## pair of bare Cu(111) and, as its reference, amorphous SiO2 with 4.1 OH/nm², initial uptake of (cyclopentadienyl)tris(dimethylamido)hafnium after the inhibitor butylphosphonic acid (100 Pa; a full layer wherever it stays), p_precursor = 10 Pa
transition-state theory on optB88-vdW//r²SCAN+rVV10 (no better than guessing on published processes) results
remark: r2SCAN+rVV10 missed its lab check on sticking probabilities; first steps on ideal surfaces, not a film's selectivity; one patch of a glass that a learned potential made; the limits are for a further step that takes 1 s or no time; the slab has a lower form; this approach missed its lab check on selectivity; uptake on Cu(111) is rough; uptake on SiO2 is rough
minimum log10 ratio of the uptake rate on Cu(111) to that on SiO2 at 150 °C: -37.6
minimum log10 ratio of the uptake rate on Cu(111) to that on SiO2 at 250 °C: -30.0
minimum log10 ratio of the uptake rate on Cu(111) to that on SiO2 at 350 °C: -24.8
upper bound on log10 of the uptake-rate ratio, Cu(111) to SiO2, at 150 °C: -2.5
upper bound on log10 of the uptake-rate ratio, Cu(111) to SiO2, at 250 °C: -1.6
upper bound on log10 of the uptake-rate ratio, Cu(111) to SiO2, at 350 °C: -0.9